Computed values

compound, space group, theory, unscreened plasma energy of free electrons [eV], least unscreened plasma energy over polarisations [eV], lowest plasmon [eV], plasmonic quality −ε1/ε2 at 633 nm, sunlight absorbed by an opaque piece [%], daylight through a 10 nm film [%]
Sr₂Au₃InAl₄ intermetallic, P4̄m2, DFT-r2SCAN, 5.10, 3.64, 12.30, 0.47, 35, 30